Within DFT (PBEsol), LaPt8Sc4Y3 (I4/mmm) is found to have a density of states within about 0.4 eV of the Fermi level of 0.629 states/eV per atom.

Within r2SCAN+rVV10, Mo_Ge in inverse Heusler CoFe2Ge (substituted fraction x = 1/8) is found to have a density of states within about 0.4 eV of the Fermi level of 0.574 states/eV per atom, a spin polarisation near the Fermi level of -32.57 % and a largest spin moment on one atom of 2.951 μB.

Within LAK, B_O in CO2Ti6 (P-31m) (substituted fraction x = 1/6) is found to have a density of states within about 0.4 eV of the Fermi level of 0.729 states/eV per atom.

Pb substituting for In (site 1 of 2) in Ca2In3 (Fdd2) (1 in 18) was studied in DFT (PBEsol), where its density of states within about 0.4 eV of the Fermi level equals 0.465 states/eV per atom.

InLaZn (P6_3mc) was studied in MS1, where its density of states within about 0.4 eV of the Fermi level equals 0.302 states/eV per atom.

Within HISS, MgRhZn (I4mm) is found to have a density of states within about 0.4 eV of the Fermi level of 0.207 states/eV per atom.

Within DFT-LDA, Ga_In in In2Ti5 (C2/m) (substituted fraction x = 1/8) is found to have a density of states within about 0.4 eV of the Fermi level of 1.174 states/eV per atom.

N substituting for C (site 2 of 4) in NbTi5C6 (P2/m) (1 in 24) was studied in WC, where its density of states within about 0.4 eV of the Fermi level equals 0.239 states/eV per atom.

Within r2SCAN+rVV10, Mn substituting for Ti (14-fold site) in Ti5Ni3 (P4/mmm) (1 in 20) is found to have a density of states within about 0.4 eV of the Fermi level of 0.978 states/eV per atom.

Neutral Hf_Nb in AgHf2Nb (P4/mmm) (cell size N_atoms = 32) was studied in HSEsol, where its density of states within about 0.4 eV of the Fermi level equals 0.837 states/eV per atom.

Cu3Ag6Pd3Sn4 (Cm) was studied in DFT (PBEsol), where its density of states within about 0.4 eV of the Fermi level equals 0.341 states/eV per atom and its energy of mixing from Cu3Ag3Sn2 and Ag3Pd3Sn2 in the Pmm2 structure equals -14.31 meV/atom.

Within MGGAC, a neutral Pd-on-Mg antisite (next to 4 Hf, 2 Mg and 8 Pd) in Mg3HfPd4 (I4/mmm) (32-atom cell) is found to have a density of states within about 0.4 eV of the Fermi level of 0.541 states/eV per atom.

Neutral V_Zn (8-fold site) in CaCu2Zn9 (P6/mmm) (cell size N_atoms = 36) was studied in HSE12s, where its density of states within about 0.4 eV of the Fermi level equals 0.247 states/eV per atom.

Within DFT-LDA, a neutral Ni-on-P antisite in ZrNi4P2 (P42/mnm) (28-atom cell) is found to have a density of states within about 0.4 eV of the Fermi level of 0.799 states/eV per atom.

A neutral Mn vacancy (site 1 of 2) in NbMn2 (P63/mmc) (36-atom cell) was studied in r2SCAN meta-GGA, where its density of states within about 0.4 eV of the Fermi level equals 1.302 states/eV per atom.

A neutral Fe-on-Ga antisite in Sc3FeGa3Sn2 (P-62m) (27-atom cell) was studied in r2SCAN+rVV10 (remark: doubtful), where its density of states within about 0.4 eV of the Fermi level equals 0.431 states/eV per atom, its spin polarisation near the Fermi level equals -3.28 %, its net spin moment of the cell equals 4.036 μB and its largest spin moment on one atom equals 2.895 μB.